Calculated properties

According to LAK on r2SCAN geometries, an In atom (with a share of the trapped electrons; neighbours O at 2.09, 2.17, 2.18, 2.21 and 2.42 Å; nearest metal Ga at 2.80 Å; 2.01 Å from the defect) at an O vacancy (charge 0; the missing O was bonded to 2 In, 1 Ga and 1 Zn; nearest metals Ga at 1.7 Å, In at 2.0 Å, In at 2.2 Å, Zn at 2.2 Å and Zn at 3.1 Å) in amorphous InGaZnO_x (In/Ga/Zn molar ratio 2/1/1) (remark: such values missed their lab check, which had only other elements; a learned potential made the glass; it may ionize in a larger cell) has an indium-115 quadrupolar coupling C_Q of 131 MHz and a quadrupolar asymmetry parameter η_Q of 0.70.
According to r2SCAN-D4//ωB97X-D3(BJ), Cl⁻ formation from gaseous HfFCl by electron-induced ion-pair dissociation, leaving HfF⁺ (remark: not checked against measurements) has a thermochemical reaction threshold ΔE(0 K) of 8.65 eV.
At the harmonic transition-state theory on r2SCAN+rVV10//rev-vdW-DF2 level, the decomposition of adsorbed C2H2 to adsorbed CHC and adsorbed H on the silicon-terminated (10-11) face of hexagonal MoSi2 (remark: the same calculation in rev-vdW-DF2 missed its lab check on barriers) shows a lg(k_fwd/s⁻¹) at 200 °C of -0.9, a lg(k_fwd/s⁻¹) at 300 °C of 1.6, a lg(k_fwd/s⁻¹) at 400 °C of 3.4, a log10(k_rev/s⁻¹) at 300 °C, per site at unit coverages of 1.2 and a log10 of the reactive sticking coefficient at 300 °C of 0.0.
According to DFT (LDA), a bilayer of α-In2Se3 (fourfold side down) in AbBcA CaAbC stacking (sites lettered from the bottom, anions in capitals) (remark: not checked against measurements; rough, as the gap is nearly or fully closed; a layer's own planes slip at some shifts, so it may keep its form only by symmetry) has an energy relative to AbBcA BcCaB stacking of 13.58 meV per unit cell, a vertical distance between the nearest atomic planes of adjacent layers of 2.919 Å, an electrostatic potential step Δφ across the slab (vacuum above minus below) of -2073.7 mV, an interlayer shear mode of rigid layers of 11.9 cm-1 and a layer-breathing mode (LBM) frequency for rigid layers of 23.6 cm-1.
At the r2SCAN+rVV10//rev-vdW-DF2 level, CH2CHCH2-precovered Rh(111) (3.0 CH2CHCH2 per nm²) with adsorbed CHOH (simulation cell of 1.01 nm² in the surface plane) (remark: the same calculation in rev-vdW-DF2 missed its lab check on clean surfaces; the slab's lower magnetic state isn't used) shows a formation energy E_f with respect to gaseous CH4, H2O and H2 of 1.36 eV and an adsorption energy penalty vs. the clean surface (positive = weaker binding) of 0.09 eV.
At the r2SCAN+rVV10 level, wurtzite-type GaN with scandium substituted on 37.5% of the cation sites (zero pressure, single Ga30Sc18N48 SQS realization, uniform (no nucleation or domain walls) switching through the layered hexagonal structure) shows a V‡ per cation site of 23.60 Å^3, a saddle-point c/a ratio of 1.306 and a calculated energy band gap (at the transition state) of 2.08 eV.
According to PBE0-D3(BJ), the gas-phase reaction VCl3(OH) → VCl3 + OH has an initial-state V-O bond length for the ligand that is lost of 1.732 Å, a total bond order to the leaving ligand (Wiberg-Mayer analysis) of 1.12, a relaxed force constant of the breaking bond of 448 N/m, a sum of Bader atomic charges over the leaving ligand in the reactant of -0.45 e and a D_e (frozen fragment geometries) of 382 kJ mol⁻¹.
According to rev-vdW-DF2, NH3 coadsorbed with acac on Ir(111) (acac preadsorbed at 1.9 nm⁻²) (1.61 nm² cell, acac: acetylacetonate) has a shortest N-Ir distance (adsorbate N, surface Ir) of 2.14 Å and a longest N-H bond length in the adsorbate of 1.04 Å.
According to r2SCAN (VASP), Sc on In's site at the intrinsic stacking fault on (111) in InP (F-43m) (charge 0) has a ΔV_rel at a site remote from the fault plane of 0.0 Å^3.
At the transition-state theory on rev-vdW-DF2//r2SCAN+rVV10 level, the reaction O-H* + Ru(acac)2(CO)2 → O-Ru(acac)(CO)2* + Hacac (Ru(acac)2(CO)2 = bis(acetylacetonato)dicarbonylruthenium) on methylated amorphous SiO2 (a model of SiOCH), with 2.8 Si-CH3 and 1.4 OH per nm² (1.45 nm² cell, gas at 10 Pa) (remark: this method missed its lab check on sticking probabilities; one patch of a glass that a learned potential made; the product can fall back, so it assumes a further step that takes 1 s; the slab may have a lower form) shows a lg(r_net / s⁻¹) per site, competing pathways excluded, T = 150 °C of -10.5, a lg(r_net / s⁻¹) per site, competing pathways excluded, T = 250 °C of -8.2, a lg(r_net / s⁻¹) per site, competing pathways excluded, T = 350 °C of -6.8 and a lg(r_net / s⁻¹) per site, competing pathways excluded, T = 450 °C of -5.9.
At the r2SCAN-D4//PBE0-D3(BJ) level, the gas-phase reaction SbH2(NEtMe) → SbH2 + NEtMe (remark: not checked against measurements) shows a bond dissociation enthalpy at 298 K of 177.1 kJ mol⁻¹.
According to DFT (r2SCAN), an H on metal at an O vacancy holding two H (charge +2) in amorphous InGaZnO_x (In/Ga/Zn molar ratio 4/1/1) (remark: such values missed their lab check, which had only other elements; a learned potential made the glass; some sites include a lasting rearrangement of the glass) has an unsigned quadrupolar coupling C_Q of the ²H nucleus, average of 4 sites of 0.031 MHz, a smallest ²H NMR quadrupolar coupling magnitude C_Q in a set of 4 sites of 0.017 MHz, a max abs(C_Q) for ²H over 4 sites of 0.050 MHz and a 1σ width of the distribution of ²H quadrupolar coupling (C_Q) magnitudes over 4 sites of 0.014 MHz.